1. Sr2PdZn (space group R3m): SevenNet-0 (machine-learned potential) G_Hill 3.71 GPa, Hill-averaged Young's modulus 10.32 GPa, C11 39.02 GPa, C12 28.98 GPa, C13 5.98 GPa, C33 14.24 GPa
2. Hf2PdP2 (space group P63/mmc): MACE-MPA-0 (machine-learned potential) G_Hill 49.91 GPa, Hill-averaged Young's modulus 137.2 GPa, C11 256.3 GPa, C12 197.3 GPa, C13 145.1 GPa, C33 198.4 GPa
3. Rb2PBr5 (space group I4mm): PET-OMat-S (machine-learned potential) G_Hill 4.85 GPa, Hill-averaged Young's modulus 12.34 GPa, C11 15.58 GPa, C12 4.96 GPa, C13 6.36 GPa, C33 15.02 GPa
4. Ga4GeSb2Te (space group I-42m): MACE-MPA-0 (machine-learned potential) G_Hill 23.49 GPa, Hill-averaged Young's modulus 60.57 GPa, C11 67.40 GPa, C12 38.99 GPa, C13 37.84 GPa, C33 66.50 GPa
5. Mg4Pt3 (space group R-3m): PET-OMAD-S (machine-learned potential) G_Hill 38.79 GPa, Hill-averaged Young's modulus 102.7 GPa, C11 158.3 GPa, C12 81.70 GPa, C13 62.80 GPa, C33 148.9 GPa
6. SrIn2O4 (space group Fd-3m): HSE06 hybrid DFT G_Hill 34.85 GPa, Hill-averaged Young's modulus 96.03 GPa, C11 152.7 GPa, C12 119.8 GPa, C44 57.31 GPa, Poisson's ratio (Hill) 0.378
7. Hf3Rh2PdAl3 (space group P-62m): PET-OMat-S (machine-learned potential) G_Hill 53.15 GPa, Hill-averaged Young's modulus 141.6 GPa, C11 203.2 GPa, C12 96.41 GPa, C13 126.2 GPa, C33 165.2 GPa
8. Pt2Ni3GeSi3 (space group Amm2): PET-OMat-S (machine-learned potential) G_Hill 29.24 GPa, Hill-averaged Young's modulus 82.74 GPa, maximum phonon frequency at Γ (simulation cell) 379.2 cm⁻¹, Poisson's ratio (Hill) 0.415, polycrystalline longitudinal elastic wave velocity vl 4.479 km s⁻¹, isotropic aggregate VS 1.709 km s⁻¹